hexagonal CdSe(10-10) on cubic Li2Se(111)
functional: r²SCAN+rVV10 with HSE06 band edges
valence band lineup (CdSe measured from Li2Se): 0.359 eV
conduction band lineup (CdSe measured from Li2Se): -1.86 eV